Computed values

Zr₂Nb₂C₃ (001) surface in No. 12, 10.7 Å film; LDA; density of electronic states g(E) within roughly 0.2 eV on either side of the Fermi level: 0.664 states/eV per atom
Na₂CN₂ (010) surface in No. 12, 9.9 Å film; r2SCAN+rVV10; ionization potential: 4.51 eV
TaW₄Mo₄, slab cut parallel to the (100) plane, about 10 Å thick (on the ordered crystal's own axes), with Nb for the outermost Mo; BEEF-vdW; E_vac − EF: 4.20 eV
Sc4CSn2 in I4/mmm; r²SCAN; heat of formation: -0.89 eV/atom